| Crystal | Symmetry | Functional | Remark | Formation energy [eV per atom] | experimental value |
|---|---|---|---|---|---|
| InSbGeTe4 | R3m | DFT-LDA | doubtful: it includes the strain energy of another functional's geometry | -0.14 | - |
| HfWO5 | Amm2 | SCAN | doubtful: it includes the strain energy of another functional's geometry | -2.82 | - |
| NbNi2Zn | P4/mmm | r2SCAN meta-GGA | - | -0.22 | - |
| triclinic Sc2Si4O11 | No. 2 | r²SCAN+D3(BJ) | - | -3.16 | - |
| YNi2Al | P63/mmc | HSE06 hybrid DFT | - | -0.61 | - |
| triclinic Be2Zn3CdSe3STe2 | No. 1 | r2SCAN meta-GGA | - | -0.73 | - |
| LiCN | Pmmn | MACE-MPA-0 (machine-learned potential) | doubtful: it relaxed to a cell whose proportions differ from the given one's by over 8% | -0.32 | LiCN (Pnma): formation enthalpy = -121 kJ/mol |
| monoclinic Ba2MnH7 | No. 8 | MS-B86bl | - | -0.34 | - |
| tetragonal MgCdHgSe3 | No. 115 | r2SCAN meta-GGA | - | -0.82 | - |
| orthorhombic Ta2MoSi | No. 40 | r²SCAN+SOC | - | -0.39 | - |
| Hf2SiGe | Amm2 | optB88-vdW | - | -0.62 | - |
| tetragonal Cu2HgPbSe4 | No. 121 | DFT-LDA | - | -0.20 | - |